DFT results

| crystal | case | method | remark | d(Al–O) between the attacked and leaving atoms [Å] | d(Al–O) between the attacked atom and the O from the molecule [Å] | distance d(O–H) between the molecule's O and the H being transferred [Å] | internuclear distance r from the migrating H to the leaving-group O [Å] |
|---|---|---|---|---|---|---|---|
| amorphous Al2O3 | reaction Al-O + H2O → Al-OH + H-O of one molecule with one Al-O bond, at one 1.95 Å bond picked as typical, with the attacked Al bonded to 5 O, and the leaving O to 3 Al at angles of 98° and 121° to the bond, in the product | r²SCAN+rVV10 | a learned potential made the glass; other bonds change too | 3.12 | 2.02 | 3.06 | 0.97 |